{"compound": "ordered NaCaAs₀.₅P₀.₅", "space_group": "P-4m2", "method": "LDA", "excess enthalpy over a mechanical mixture of F-43m NaCaP and F-43m NaCaAs [meV per atom]": 0.294}